Calculated properties

SCAN+rVV10 predicts that a neutral Au self-interstitial (Au_{i}) in BaAuAgGe2 [I-4m2, no. 119] (simulation box of 25 atoms) has a DOS within ~0.4 eV of EF of 0.346 states/eV per atom.
HSE06 hybrid DFT predicts that Sn2Ge2SeTe3 [Cm] has an optical transition energy (median) of 1.633 eV.
DFT-LDA predicts that PdSiS3 [C2/m, no. 12] has a calculated band gap Eg of 1.02 eV.
r2SCAN meta-GGA predicts that the (100) face of ordered SnS0.2Se0.8 [C2/m, no. 12] (12.1-Å-thick slab) has a mean nearest-neighbour distance of 2.734 angstrom, a film thickness t from the outermost nuclear positions of 11.83 angstrom and a min. internuclear distance of 2.624 angstrom.
DFT (PBEsol) gives a (100)-oriented film of WMoCr (~9 Å thick, indexed on the ordered crystal's axes, outermost Cr replaced by Fe) a net magnetization of 0.09 μ_B/atom.
DFT (PBEsol) gives Si-site Zn (Zn_{Si}) in delta-FeAl3Si2 [Pbcn, no. 60] (substituted fraction x = 1/8) a substitution energy E_sub of 0.68 eV.
r2SCAN meta-GGA predicts that BaYZn2Ge2 [P63/mmc, no. 194] has a cell parameter a of 4.251 angstrom and a unit-cell parameter c of 18.12 angstrom.
DFT-LDA predicts that neutral antisite Bi on the Se sublattice (Bi_{Se}) (next to 6 Ba) in Ba2Bi2Se5 [P-3m1, no. 164] (simulation box of 36 atoms) (remark: doubtful: differences from other cells or methods may come from unequal k-meshes, smearings or other settings) has a largest atomic spin magnetic moment of 0.649 μ_B.
r2SCAN meta-GGA predicts that In3Al2P4As [Cm] has an atomic volume of 24.0 Å^3/atom.
WC predicts that a neutral Si vacancy (5-fold site) in Ba2ZnGa4Si3 [P-4m2] (30-atom cell) has a DOS within ~0.4 eV of EF of 0.366 states/eV per atom.
HSE06 hybrid DFT gives O-site S (S_{O}) in Ba2OsBiO6 [R-3, no. 148] (substituted fraction x = 1/18) (remark: not the ground state; doubtful: two programs disagree under PBEsol) a total spin moment per cell of 9 μ_B.
r2SCAN meta-GGA predicts that neutral antisite Co on the Sn sublattice (Co_{Sn}) (next to 2 Ag, 1 Au, 3 Co and 3 Sn) in Co2AuAgSn4 [P2/m, no. 10] (simulation box of 32 atoms) (remark: doubtful) has an average outward relaxation of the first-neighbor shell around the defect of -0.091 angstrom and a displacement d_max of the most displaced host atom of 0.202 angstrom.
rMS-RPBEl predicts that the (110) surface of MoMnFeAl [F-43m] (4.1 Å film) (remark: doubtful: it includes the strain energy of another functional's geometry) has a surface energy of 2.42 J/m^2.
HISS gives the (110) face of Pt3Ni7 [Pmm2, no. 25] (8.4-Å-thick slab) (remark: doubtful: it includes the strain energy of another functional's geometry) a surface energy of 1.20 J/m^2.
LAK predicts that HfTi2SiO8 [Imm2, no. 44] has a CBM effective mass of 1.93 m_0.
r2SCAN meta-GGA predicts that the (111) face of Hf6In2S [Fm-3m, no. 225] (10.5-Å-thick slab) has an E_vac − EF of 4.12 eV.
HSE06 hybrid DFT predicts that a (11-20)-oriented film of SrNiSi2 (~10 Å thick, indexed on the ordered crystal's axes, outermost Ni replaced by Pt) has a calculated band gap Eg of 0.00 eV.
HSE06 hybrid DFT gives Zn2Sn2PSb3 [C2] a calculated widest DOS gap near the Fermi level EF of 0.602 eV and a calculated energy gap between occupied and unoccupied states of 0.602 eV.
r2SCAN+D3(BJ) predicts that SrLaPt2P2 [P63/mmc] has a DOS within ~0.4 eV of EF of 0.304 states/eV per atom.
MACE-MPA-0 (machine-learned potential) predicts that Bi substituting for Zr in SrZrGeO5 [C2/c] (1 in 4) has a substitution energy E_sub of 7.24 eV.
WC gives the (110) face of Ga3PAs2 [C2221, no. 20] (10.6-Å-thick slab) a VBM depth below vacuum of 4.91 eV.
r2SCAN meta-GGA gives a neutral La self-interstitial (La_{i}) in La10Sn4O3 [I4/mmm, no. 139] (simulation box of 34 atoms) a DOS within ~0.4 eV of EF of 0.815 states/eV per atom.
AM05 predicts that Cr2CoGaO6 [R3, no. 146] has a largest atomic spin magnetic moment of 2.691 μ_B.
r2SCAN meta-GGA gives CuInS2 [Pnma] (remark: doubtful) a hole conductivity effective mass (directional harmonic mean) of 0.892 m_0. As measured, CuInS2 (roquesite, I-42d) has a hole mass of 1.3 m_e (Hall effect).
r2SCAN+rVV10 gives a neutral Mo-on-Ni antisite in MoPtNi4 [F-43m] (24-atom cell, from the pure elements) an E_f of 0.86 eV.
HSE06 hybrid DFT gives a neutral B-on-Si antisite in Fe6BSi2 [P31m] (27-atom cell, from the pure elements) (remark: doubtful: it includes the strain energy of another functional's geometry) an E_f of 0.28 eV.
r2SCAN meta-GGA gives Eu-site Zr (Zr_{Eu}) in EuCuOSe [P4/nmm, no. 129] (substituted fraction x = 1/8) (remark: doubtful: it includes the strain energy of another functional's geometry) a substitution energy E_sub of -1.49 eV.
HSE06 hybrid DFT predicts that the (101) face of TiAu2 [I4/mmm, no. 139] (12.7-Å-thick slab) (remark: doubtful) has an E_vac − EF of 4.76 eV.
DFT-LDA predicts that a 2D form of NbWSnS6 [Cm, no. 8] (1 layer thick) has an E_vac − EF of 6.05 eV.
rVV10 gives a neutral Se vacancy defect (Vac_{Se}) in ordered PtSSe0.5Te0.5 [P2/m, no. 10] (simulation box of 24 atoms) a DOS within ~0.4 eV of EF of 0.394 states/eV per atom.
HSE06 hybrid DFT predicts that the neutral H interstitial (H_{i}) in YRuPdSi2 [I-4m2, no. 119] (25-atom supercell, elemental reference states) (remark: doubtful: it includes the strain energy of another functional's geometry) has an E_f of 0.23 eV.
r2SCAN+SOC predicts that a neutral Ga vacancy (next to 4 N) in InGa2N2As [Imm2] (30-atom cell) has a DOS within ~0.4 eV of EF of 0.160 states/eV per atom.